Simulation summary

* rhombohedral As₃Se₂ (space group R-3m): DFT-PBEsol electron-phonon-coupling-weighted log-average phonon energy 9.4 meV, clean-limit London penetration depth 46 nm, superconducting coherence length in the clean limit 403 nm, spread of SC gap Δ(k) over the FS 48 %, λep⟨(ħω)²⟩ 114 meV²
* rhombohedral ZrHfN₂ (space group R-3m): DFT-PBEsol electron-phonon-coupling-weighted log-average phonon energy 29.4 meV, clean-limit London penetration depth 31 nm, superconducting coherence length in the clean limit 113 nm, spread of SC gap Δ(k) over the FS 42 %, λep⟨(ħω)²⟩ 1094 meV²
* A15 Mo₃Ge: DFT-PBEsol electron-phonon-coupling-weighted log-average phonon energy 22.8 meV, clean-limit London penetration depth 42 nm, superconducting coherence length in the clean limit 541 nm, spread of SC gap Δ(k) over the FS 38 %, λep⟨(ħω)²⟩ 268 meV²
* tetragonal Pd₄CaP₂ (space group P4₂/mnm): DFT-PBEsol electron-phonon-coupling-weighted log-average phonon energy 15.3 meV, clean-limit London penetration depth 62 nm, superconducting coherence length in the clean limit 508 nm, λep⟨(ħω)²⟩ 195 meV²
* tetragonal CuLaSb₂ (space group P4/nmm): DFT-PBEsol electron-phonon-coupling-weighted log-average phonon energy 9.2 meV, clean-limit London penetration depth 49 nm, superconducting coherence length in the clean limit 3219 nm, λep⟨(ħω)²⟩ 59 meV²
* orthorhombic Pd₃BaGe (space group Imma): DFT-PBEsol electron-phonon-coupling-weighted log-average phonon energy 9.9 meV, λep⟨(ħω)²⟩ 61 meV²
* Mo7Tc (space group P4/mmm): DFT-PBEsol electron-phonon-coupling-weighted log-average phonon energy 21.4 meV, clean-limit London penetration depth 44 nm, superconducting coherence length in the clean limit 36 nm, spread of SC gap Δ(k) over the FS 37 %, λep⟨(ħω)²⟩ 417 meV²
* Hf3Nb2B6 (space group Cmmm): DFT-r2SCAN electron-phonon-coupling-weighted log-average phonon energy 32.0 meV, λ⟨ω²⟩ (r2SCAN) 636 meV²
* PrSi (space group Pnma): DFT-PBEsol electron-phonon-coupling-weighted log-average phonon energy 16.0 meV, clean-limit London penetration depth 72 nm, superconducting coherence length in the clean limit 1407 nm, λep⟨(ħω)²⟩ 167 meV²
* cubic Ru₆Ta₂B (space group Fm-3m): DFT-PBEsol electron-phonon-coupling-weighted log-average phonon energy 21.2 meV, clean-limit London penetration depth 47 nm, superconducting coherence length in the clean limit 305 nm, spread of SC gap Δ(k) over the FS 97 %, λep⟨(ħω)²⟩ 345 meV²
* CaRh2 (space group Fd-3m): DFT-PBEsol electron-phonon-coupling-weighted log-average phonon energy 11.6 meV, clean-limit London penetration depth 70 nm, superconducting coherence length in the clean limit 9 nm, spread of SC gap Δ(k) over the FS 16 %, λep⟨(ħω)²⟩ 253 meV²
* cubic RhSi₂ (space group Fm-3m): DFT-PBEsol electron-phonon-coupling-weighted log-average phonon energy 13.3 meV, clean-limit London penetration depth 40 nm, superconducting coherence length in the clean limit 157 nm, spread of SC gap Δ(k) over the FS 26 %, λep⟨(ħω)²⟩ 357 meV²
* cubic Ru₂LiSi (space group Fm-3m): DFT-PBEsol electron-phonon-coupling-weighted log-average phonon energy 15.5 meV, clean-limit London penetration depth 30 nm, superconducting coherence length in the clean limit 112 nm, spread of SC gap Δ(k) over the FS 49 %, λep⟨(ħω)²⟩ 274 meV²
* fcc Pt: DFT-r2SCAN electron-phonon-coupling-weighted log-average phonon energy 9.6 meV, clean-limit London penetration depth (r2SCAN) 28 nm, r2SCAN superconducting coherence length in the clean limit 240 nm, spread of SC gap Δ(k) over the FS, r2SCAN 66 %, λ⟨ω²⟩ (r2SCAN) 82 meV²
* cubic AlTi₃C₄ (space group Pm-3m): DFT-PBEsol electron-phonon-coupling-weighted log-average phonon energy 41.1 meV, clean-limit London penetration depth 50 nm, superconducting coherence length in the clean limit 718 nm, λep⟨(ħω)²⟩ 944 meV²
* rhombohedral ZrHf₄N₅ (space group R3m): DFT-PBEsol electron-phonon-coupling-weighted log-average phonon energy 26.2 meV, clean-limit London penetration depth 65 nm, superconducting coherence length in the clean limit 33 nm, spread of SC gap Δ(k) over the FS 73 %, λep⟨(ħω)²⟩ 1237 meV²
* monoclinic Pt₅Ge (space group C2/m): DFT-PBEsol electron-phonon-coupling-weighted log-average phonon energy 10.3 meV, λep⟨(ħω)²⟩ 51 meV²
* orthorhombic Sc₂AsSe (space group Imma), spin-orbit: if heavy: DFT-r2SCAN electron-phonon-coupling-weighted log-average phonon energy 21.2 meV, product λ⟨ω²⟩ of EPC constant and mean square phonon frequency in r2SCAN, with any SOC correction 153 meV²
* orthorhombic Al₃Zn₃Ti₂ (space group Pmmm): DFT-PBEsol electron-phonon-coupling-weighted log-average phonon energy 25.7 meV, λep⟨(ħω)²⟩ 137 meV²
* Ti3ON (space group R3c): DFT-PBEsol electron-phonon-coupling-weighted log-average phonon energy 32.8 meV, clean-limit London penetration depth 80 nm, superconducting coherence length in the clean limit 39 nm, spread of SC gap Δ(k) over the FS 20 %, λep⟨(ħω)²⟩ 964 meV²
* rhombohedral Bi₃Te₄ (space group R-3m): DFT-PBEsol electron-phonon-coupling-weighted log-average phonon energy 6.4 meV, clean-limit London penetration depth 57 nm, superconducting coherence length in the clean limit 393 nm, spread of SC gap Δ(k) over the FS 32 %, λep⟨(ħω)²⟩ 50 meV²
* Hf4N3 (space group R-3m): DFT-r2SCAN electron-phonon-coupling-weighted log-average phonon energy 25.6 meV, clean-limit London penetration depth (r2SCAN) 58 nm, r2SCAN superconducting coherence length in the clean limit 178 nm, spread of SC gap Δ(k) over the FS, r2SCAN 67 %, λ⟨ω²⟩ (r2SCAN) 792 meV²
* orthorhombic OsLa₃Si₂ (space group Pnma): DFT-PBEsol electron-phonon-coupling-weighted log-average phonon energy 10.7 meV, clean-limit London penetration depth 131 nm, superconducting coherence length in the clean limit 17 nm, spread of SC gap Δ(k) over the FS 33 %, λep⟨(ħω)²⟩ 231 meV²
* monoclinic GaAg₄ (space group P2₁/m), spin-orbit: if heavy: DFT-r2SCAN electron-phonon-coupling-weighted log-average phonon energy 9.2 meV, London magnetic penetration depth of the defect-free crystal (r2SCAN plus any SOC correction) 34 nm, intrinsic coherence length ξ0 (r²SCAN, SOC-corrected where applicable) 8786 nm, product λ⟨ω²⟩ of EPC constant and mean square phonon frequency in r2SCAN, with any SOC correction 50 meV²
* orthorhombic ReTb₃B₇ (space group Cmcm): DFT-PBEsol electron-phonon-coupling-weighted log-average phonon energy 27.8 meV, clean-limit London penetration depth 125 nm, superconducting coherence length in the clean limit 51 nm, spread of SC gap Δ(k) over the FS 69 %, λep⟨(ħω)²⟩ 1002 meV²
* 1T-ZrTe₂ (space group P-3m1): DFT-PBEsol electron-phonon-coupling-weighted log-average phonon energy 12.1 meV, clean-limit London penetration depth 73 nm, superconducting coherence length in the clean limit 2949 nm, λep⟨(ħω)²⟩ 78 meV²
* Nb8Ru (space group I4/mmm): DFT-PBEsol electron-phonon-coupling-weighted log-average phonon energy 17.7 meV, clean-limit London penetration depth 39 nm, superconducting coherence length in the clean limit 150 nm, spread of SC gap Δ(k) over the FS 40 %, λep⟨(ħω)²⟩ 245 meV²
* hexagonal RuRe₃Y₂ (space group P6₃/mmc): DFT-PBEsol electron-phonon-coupling-weighted log-average phonon energy 14.4 meV, clean-limit London penetration depth 64 nm, superconducting coherence length in the clean limit 30 nm, spread of SC gap Δ(k) over the FS 40 %, λep⟨(ħω)²⟩ 228 meV²
* cubic AuAs₂ (space group Pa-3): DFT-r2SCAN electron-phonon-coupling-weighted log-average phonon energy 12.0 meV, clean-limit London penetration depth (r2SCAN) 46 nm, r2SCAN superconducting coherence length in the clean limit 3999 nm, λ⟨ω²⟩ (r2SCAN) 104 meV²
* orthorhombic RhY₂Si (space group Amm2): DFT-PBEsol electron-phonon-coupling-weighted log-average phonon energy 12.7 meV, clean-limit London penetration depth 84 nm, superconducting coherence length in the clean limit 363 nm, λep⟨(ħω)²⟩ 140 meV²
* monoclinic Rh₅La₇ (space group C2/m): DFT-PBEsol electron-phonon-coupling-weighted log-average phonon energy 7.0 meV, clean-limit London penetration depth 87 nm, superconducting coherence length in the clean limit 630 nm, λep⟨(ħω)²⟩ 39 meV²
* cubic AlSc₃O (space group Pm-3m): DFT-PBEsol electron-phonon-coupling-weighted log-average phonon energy 25.8 meV, λep⟨(ħω)²⟩ 309 meV²